Computed values

Crystal & Space group & System & Functional & Result \\
\hline
GeNi$_3$Si$_2$ & P2$_1$/m, No. 11 & (001)-oriented surface, 7.9 Å film & DFT-PBEsol & density of states N(E) averaged over approximately E$_F$ ± 0.2 eV 0.473 states/eV per atom \\
Ge$_2$IrPd & Pmn2$_1$, No. 31 & - & SevenNet-l3i5 (machine-learned potential) & E$_f$ -0.39 eV atom⁻¹ \\
La9Co2Sn3 & P-3m1 & neutral La vacancy (14-fold site), 28-atom cell, from the pure elements & DFT (r2SCAN) & E$_f$ 1.98 eV \\
ordered Hg$_{0.5}$Zn$_{0.5}$Se & Cm, No. 8 & (010)-oriented surface, 6.2 Å film & DFT (r2SCAN) & CBM depth below vacuum 4.22 eV \\
ScPt2Si & Cmcm & (110) surface, 10.3 Å film & DFT (r2SCAN) & calculated band gap 0.00 eV \\
Cu2MoO5 & C2/m & neutral O vacancy (1-fold site), 32-atom cell, from the pure elements & DFT (r2SCAN) & E$_f$ 4.00 eV \\
AlAu$_2$Y$_3$ & P4/mmm, No. 123 & neutral B interstitial defect, 24-atom cell, from the pure elements & DFT-PBEsol & E$_f$ 0.76 eV \\
HfTi2Al2 & - & (100) film, about 7 Å thick (on the ordered crystal's own axes), with Ga for the outermost Al & hybrid DFT (HSE06) & vacuum work function 3.99 eV \\